Calculated properties

InGaZnO₄ quenched into the amorphous state at 270 K ps⁻¹, Zn atom (bonded to 4 O at 1.90 to 2.05 Å), defect-free, quenched sample 2 | HSE06 on r2SCAN geometries (remark: such values missed their lab check; a learned potential made the glass) | ⁶⁷Zn quadrupolar coupling constant C_Q -20.3 MHz